Calculated properties

formula, space group, system, theory, remark, result
GeSiO4, "P21, No. 4", -, PBE, -, minimum first-shell coordination distance d_min of O 1.623 Å; longest O–X distance (X = first-shell neighbor) 1.768 Å
BaSrMnWO6, "F-43m, No. 216", P = 16 GPa, PBEsol, doubtful, minimum first-shell coordination distance d_min of O 1.897 Å